First-principles data

Compound & Space group & System & Method & Remark & Result & experiment \\
\hline
aluminum phosphate & #82 & (100) facet, 10.1 Å thick layer & GGA-PBE & doubtful: it includes the strain energy of another functional's geometry & E_surf 1.01 J m⁻² & - \\
Ti3TaSi8 & #8 & neutral C at an interstitial site, 24-site supercell, all Δμ = 0 relative to the elemental phases & PET-OMat-S (machine-learned potential) & - & formation energy 2.27 eV & - \\
TiVO4 & #113 & (100) facet, 9.1 Å thick layer & r2SCAN+D3(BJ)-ATM & doubtful: it includes the strain energy of another functional's geometry & E_surf 0.85 J m⁻² & - \\
karelianite (vanadium sesquioxide) & - & (0001) facet, 9.5 Å thick layer & GGA-PBEsol & - & density of electronic states g(E) within roughly 0.2 eV on either side of the Fermi level 0.606 states/eV per atom; DOS spin polarization near EF 28.81 % & - \\
NiPt & R-3m & (11-20) surface, 9.3 Å film & LDA & - & E_surf 2.56 J m⁻² & - \\
InGaAlAs3 & #44 & - & r2SCAN+D3(BJ) & - & electron effective mass 0.07 m_0 & - \\
TiHfCN & #160 & neutral C vacancy, 28-site supercell, all Δμ = 0 relative to the elemental phases & GGA-PBE & doubtful: it includes the strain energy of another functional's geometry & formation energy 1.38 eV & - \\
Ti3CN2 & #12 & (100) facet, 13.5 Å thick layer & r²SCAN & - & density of electronic states g(E) within roughly 0.2 eV on either side of the Fermi level 0.337 states/eV per atom & - \\
ordered InAs0.5Sb0.5 & #160 & (11-20) facet, 4.5 Å thick layer & PBE+D3(BJ) & - & E_vac − E_CBM 3.55 eV & - \\
In4PN3 & #215 & neutral N vacancy, 32-atom supercell & GGA-PBE & doubtful: the moment doesn't fit the electron count, so bands are partly filled on this k-mesh & net spin magnetic moment per cell 0.850 μB; highest spin magnetic moment among all atomic sites 0.040 μB & - \\
MgAg2Al & Fm-3m & (110) surface, 9.2 Å film & PBE+D3(BJ) & - & vacuum work function 4.30 eV & - \\
ordered Ga0.5Al0.5N & #156 & (11-20) facet, 4.7 Å thick layer & PET-OMat-S (machine-learned potential) & - & E_surf 2.01 J m⁻² & - \\
indium nitride & #216 & (110) facet, 10.6 Å thick layer & PBE+D3 & - & valence band maximum below the vacuum level 5.23 eV & - \\
TaWGe2Si2 & #12 & (100) facet, 4.1 Å thick layer & r²SCAN & - & vacuum work function 4.49 eV & - \\
gold & - & (111) surface slab, approx. thickness 12 Å, Ag instead of the outermost Au & BLYP & - & calculated electronic band gap 0.00 eV & - \\
In2AlP2As & #156 & (11-20) facet, 6.2 Å thick layer & r2SCAN+D3(BJ) & doubtful: it includes the strain energy of another functional's geometry & E_surf 0.92 J m⁻² & - \\
wurtzite magnesium selenide & #186 & (11-20) facet, 6.3 Å thick layer & GGA-PBEsol & - & calculated smallest direct gap 2.829 eV & bulk MgSe (zincblende, F-43m): band gap 4.0 eV \\
TiIrO4 & #113 & neutral O vacancy (next to 1 Ir and 2 Ti), 24-atom supercell & vdW-DF-cx & - & density of electronic states g(E) within roughly 0.4 eV on either side of the Fermi level 0.352 states/eV per atom & - \\
Cd2SeTe & R3m & (11-20) surface, 4.5 Å film & GGA-PBE & - & calculated smallest direct gap 1.907 eV & - \\
CoFe & #65 & (100) facet, 8.3 Å thick layer & LDA & - & density of electronic states g(E) within roughly 0.2 eV on either side of the Fermi level 1.149 states/eV per atom; DOS spin polarization near EF -61.26 %; highest spin magnetic moment among all atomic sites 2.768 μB & - \\
Ir2Ni & P-3m1 & (0001) surface, 12.8 Å film & GGA-PBE & - & density of electronic states g(E) within roughly 0.2 eV on either side of the Fermi level 1.457 states/eV per atom; DOS spin polarization near EF -12.13 %; highest spin magnetic moment among all atomic sites 0.469 μB & - \\
CuSnF6 & P-1 & Pb substituting for Sn, 1 in 4 & GGA-PBEsol & - & net spin magnetic moment per cell 4 μB; highest spin magnetic moment among all atomic sites 0.758 μB & - \\
ordered Sn0.5Ge0.5 & #166 & (0001) facet, 7.1 Å thick hydrogen-passivated film & GGA-PBE & doubtful: it includes the strain energy of another functional's geometry & E_surf with the bulk solid and H2 molecules as reference states 0.342 J m⁻² & - \\
Ru6Ga5Al & #47 & neutral Al antisite on the Ga site (site 1 of 3), 24-atom supercell & GGA-PBE & - & average outward relaxation of the first-neighbor shell around the defect 0.002 Å; maximum atomic displacement in the host lattice 0.022 Å & - \\